Simulation summary

[BEEF-vdW] LiClF (I4/mmm): volume = 16 Å³/atom
[BEEF-vdW] C18H14O2Se2 (P-1, no. 2), at a pressure of 2 GPa: volume = 10 Å³/atom
[DFT (r2SCAN)] Ta2WMo6 (C2/m, no. 12): volume = 16 Å³/atom
[PET-OMat-S (machine-learned potential)] LaCdGa (P63/mmc): volume = 26 Å³/atom